| Compound | Symmetry | System | Functional | Remark | Quadrupolar coupling constant CQ of ¹¹⁵In [MHz] | Atomic spin population (Voronoi partitioning) [electrons] |
|---|---|---|---|---|---|---|
| c-In₂O₃ | - | Zn atom occupying an In lattice site paired with the H interstitial, charge +1, spin 1/2, on the In site with 6 O at a mean 2.19 Å, about C1 symmetry, nucleus: In with 6 O at 2.15 to 2.26 Å, 2.26 Å from the atom with the most spin | r²SCAN on HSE06 geometries | - | 156 | -0.005 |
| monoclinic InGaZnO₄ | No. 10 | O interstitial, Ga and Zn ordered in rows, charge -1, spin 1/2, about Cs symmetry, nucleus: In with 7 O at 2.17 to 2.36 Å, 3.94 Å from the atom with the most spin | DD-PBE0 on HSE06 geometries | this charge is never the stable one; the state is in doubt | 183 | -0.001 |